GaFe<sub>3</sub> (space group Pm-3n) | PBEsol+SOC | magnetic moment 1.67 Bohr magnetons per atom
Pb2ZrTiO6 (space group P4/mmm) | DFT-PBEsol | V/N 13.2 Å^3/atom
MgCd2Cu2O5 (space group Cm) | DFT-r2SCAN (remark: not the ground state) | formation energy -1.25 eV/atom
NiPd<sub>3</sub>Mn<sub>4</sub> (space group I4/mmm), on the lattice of Mn4Co3Ni | DFT-r2SCAN | calculated bandgap energy 0.00 eV
Nb<sub>2</sub>TaS<sub>3</sub>Se<sub>3</sub> (space group Cm) | rev-vdW-DF2 | formation energy -1.03 eV/atom
Ga2GeO5 (space group Cmcm) | DFT-PBEsol | median energy of optical excitations 9.582 eV
WRh4 (space group I4/m) | DFT-PBEsol | formation energy -0.16 eV/atom
PdNbSi (space group Imma) | DFT-PBEsol | formation energy -0.59 eV/atom